Computed values

With r²SCAN molecular dynamics, we obtain for the recoil ejection of N from the surface of bare (100)-oriented HfN surface (T = 0 K, cell area A = 0.82 nm², E_recoil = 9.171 eV, outward and ⊥ surface, outermost N bound to 5 substrate Hf atoms, single trajectory) a spin moment inside the atomic spheres of the nitrogen at 4.86 fs of 0.00 Bohr magnetons, a spin moment inside the atomic spheres of the nitrogen at 10.07 fs of 0.00 Bohr magnetons, a spin moment inside the atomic spheres of the nitrogen at 14.99 fs of 0.00 Bohr magnetons, a spin moment inside the atomic spheres of the nitrogen at 22.26 fs of 0.36 Bohr magnetons, a spin moment inside the atomic spheres of the nitrogen at 32.68 fs of 1.36 Bohr magnetons and a spin moment inside the atomic spheres of the nitrogen at 45.15 fs of 1.61 Bohr magnetons.